DFT results

* B1 C1 V2 [Amm2]: PBEsol+DMFT largest lasting moment of a d shell in the paramagnet 0.103 μB, largest instantaneous moment of a d shell 1.768 μB, mass enhancement of the quasiparticles 1.191
* Mn2FeAl [P4/mmm]: PBEsol+DMFT largest lasting moment of a d shell in the paramagnet 1.894 μB, largest instantaneous moment of a d shell 2.618 μB
* In3 Nb1 [Fmmm]: PBEsol+DMFT largest lasting moment of a d shell in the paramagnet 0.113 μB, largest instantaneous moment of a d shell 1.770 μB, mass enhancement of the quasiparticles 1.135
* Mo1 W1 [Cmmm], on the lattice of TaMo: PBEsol+DMFT largest lasting moment of a d shell in the paramagnet 0.000 μB, largest instantaneous moment of a d shell 1.739 μB, mass enhancement of the quasiparticles 1.058
* Ga1 Mn2 Ti1 [Fm$\bar{3}$m], +2.4% biaxial strain in the (001) plane, other dimensions held: PBEsol+DMFT largest lasting moment of a d shell in the paramagnet 2.289 μB, largest instantaneous moment of a d shell 2.895 μB
* Al1 Co2 Si1 [P4/mmm]: PBEsol+DMFT largest lasting moment of a d shell in the paramagnet 0.299 μB, largest instantaneous moment of a d shell 1.322 μB, mass enhancement of the quasiparticles 1.589
* Ni2 Sn1 Zr2 [Cmmm], +0.75% biaxial strain in the (010) plane: PBEsol+DMFT largest lasting moment of a d shell in the paramagnet 0.036 μB, largest instantaneous moment of a d shell 1.038 μB, mass enhancement of the quasiparticles 1.094
* half-Heusler TiPtGe [F$\bar{4}$3m]: PBEsol+DMFT largest lasting moment of a d shell in the paramagnet 0.071 μB, largest instantaneous moment of a d shell 1.573 μB
* Co3 N1 [P6$_3$22], +1.5% uniaxial strain along [0001]: PBEsol+DMFT largest lasting moment of a d shell in the paramagnet 0.583 μB, largest instantaneous moment of a d shell 1.579 μB, mass enhancement of the quasiparticles 2.199
* PdRh2 [Immm]: PBEsol+DMFT largest lasting moment of a d shell in the paramagnet 0.224 μB, largest instantaneous moment of a d shell 1.319 μB, mass enhancement of the quasiparticles 1.277
* Se1 Ti1 [P6$_3$/mmc]: PBEsol+DMFT largest lasting moment of a d shell in the paramagnet 0.183 μB, largest instantaneous moment of a d shell 1.651 μB, mass enhancement of the quasiparticles 1.284
* Ge2 Si4 Ta1 Ti2 [C222]: PBEsol+DMFT largest lasting moment of a d shell in the paramagnet 0.054 μB, largest instantaneous moment of a d shell 1.629 μB, mass enhancement of the quasiparticles 1.072
* infinite-layer CaCuO$_2$: PBEsol+DMFT largest lasting moment of a d shell in the paramagnet 0.240 μB, largest instantaneous moment of a d shell 0.793 μB, mass enhancement of the quasiparticles 2.098
* MnGa [P213], at 15 GPa: PBEsol+DMFT largest lasting moment of a d shell in the paramagnet 2.233 μB, largest instantaneous moment of a d shell 2.808 μB
* Co2 Ga2 Sr1 [I4/mmm]: PBEsol+DMFT largest lasting moment of a d shell in the paramagnet 0.164 μB, largest instantaneous moment of a d shell 1.412 μB, mass enhancement of the quasiparticles 1.333
* L12 Fe$_3$Ga [Pm$\bar{3}$m], +2% biaxial strain in the (001) plane, other dimensions held: PBEsol+DMFT largest lasting moment of a d shell in the paramagnet 1.991 μB, largest instantaneous moment of a d shell 2.436 μB